SCAN+rVV10 gives monoclinic Ba₂Ag₂Bi₂Se₅S (#6) (remark: doubtful: it includes the strain energy of another functional's geometry) a ΔE_mix vs. P21/m BaAgBiSe₃ and P21/m BaAgBiS₃ of 2.721 meV/atom.